DFT results

crystal  symmetry  case  functional  remark  result
rhombohedral ordered ZnS₀.₂Se₀.₆Te₀.₂  R3m  -  PBEsol  -  orientationally averaged effective hole mass (harmonic average) 0.248 m0; isotropic shear modulus μ (Hill approximation) 28.44 GPa; aggregate Young's modulus Y (VRH) 74.17 GPa; stiffness matrix element C11 107.6 GPa; stiffness matrix element C12 43.11 GPa
tetragonal Ta₂MoLi  P4/mmm  on the lattice of Ta2MoZn  r2SCAN  -  electrical resistivity at 300 K 26.8 μΩ cm
Cu2AlInSe4  I-4  -  PET-OMAD-S (machine-learned potential)  -  volume per atom 22.7 Å³/atom
rhombohedral ordered In₀.₈Al₀.₂P  R3m  -  r²SCAN+SOC  -  ΔE_f -0.43 eV/atom
rhombohedral VFe₄AlSi₂  R-3m  -  r2SCAN  without LO-TO splitting  top zone-centre optical mode 397 1/cm
hexagonal ordered CaCuAs₀.₅Sb₀.₅  P-6m2  -  HSE06  -  stiffness matrix element C44 32.92 GPa; ν (Hill average) 0.220; longitudinal wave velocity of the polycrystalline aggregate 4.727 km s⁻¹; aggregate shear-wave velocity V_S 2.831 km s⁻¹; Debye temperature derived from elastic moduli 333.1 K
trigonal ordered KLaS₀.₅Se₁.₅  P3m1  -  vdW-DF-cx  -  computed lowest direct band-gap energy E_dir 2.505 eV
Ru  -  -1% uniaxial strain along [1-100]  r2SCAN  without LO-TO splitting  top zone-centre optical mode 257 1/cm
tetragonal ordered Mg₀.₈Zn₀.₂O  I4/mmm  +1.2% biaxial strain in the (001) plane  HSE06  -  computed lowest direct band-gap energy E_dir 5.375 eV
monoclinic Sn₂HfGeN₄  Cm  +3% uniaxial strain along [010], other dimensions held  HSE06  -  computed VBM–CBM gap 1.95 eV
ZrVAs  I4/mmm  -  HSE06  -  volume per atom 16.4 Å³/atom
rhombohedral ordered Cd₀.₂Zn₀.₈O  R3m  -  PBEsol+D3(BJ)  doubtful: the gap is so narrow that the bands may be crossed or inverted  computed VBM–CBM gap 0.11 eV
triclinic ordered AgHgPSe₃.₅S₀.₅  P1  -  PET-OMAD-S+D3(BJ) (machine-learned potential)  -  bulk modulus B 46 GPa
tetragonal Nb₂Mo  P4/mmm  -  r2SCAN  -  unit-cell parameter a 3.234 angstrom; length of lattice vector c 9.811 angstrom; calculated density 9.120 g/cm^3; mean NN distance 2.792 angstrom; average distance from Nb to its 8 nearest neighbors 2.824 angstrom
tetragonal FePt₂Hg  P4/mmm  on the lattice of FePt2Zn  HSE06  -  DOS within ~0.2 eV of E_F 0.255 states/eV per atom; degree of spin polarisation around E_F -38.84 %; largest on-site spin moment 3.599 μ_B
Sc3In2Al  P4/mmm  -  HSE06  -  DOS within ~0.4 eV of E_F 0.599 states/eV per atom
tetragonal ordered MnAl₀.₅In₀.₅  P4/mmm  -  LDA  -  DOS within ~0.4 eV of E_F 0.772 states/eV per atom; degree of spin polarisation around E_F -34.63 %; largest on-site spin moment 3.279 μ_B
monoclinic AuAg₂  C2/m  -2.25% biaxial strain in the (001) plane  r2SCAN  -  DOS within ~0.2 eV of E_F 0.244 states/eV per atom; ΔE vs. the undeformed cell 8.340 meV/atom; avg. in-plane stress (+ = tension) -3.755 GPa
cubic Lu₂Pb₂O₇  Fd-3m  on the lattice of Lu2Sn2O7  PBEsol  without LO-TO splitting  top zone-centre optical mode 700 1/cm
trigonal TlZnInCl₆  P312  -  r2SCAN  -  volume per atom 28.8 Å³/atom
tetragonal MgNbPt₂  P4/mmm  -  PBEsol  -  ΔE_f -0.75 eV/atom
2H-AgAlO₂  -  +2.25% shear strain between [11-20] and [0001]  PBEsol  -  minimum optical phonon frequency ω_min at the Γ point (imaginary modes negative) 50.80 1/cm; κ_l,avg (300 K) 40.20 W/(m·K); κ_L (⊥ c, 300 K) 43.59 W/(m·K); κ_L,c(300 K) 33.43 W/(m·K); isotopically pure lattice thermal conductivity κ_pure at 300 K, averaged over x, y and z 40.72 W/(m·K)
RhAuCuZn  Pmmm  -  SevenNet-l3i5 (machine-learned potential)  without LO-TO splitting  top zone-centre optical mode 188 1/cm
SrCa3Hg2Ge2  P-4m2  -  HSE06  -  ΔE_f -0.59 eV/atom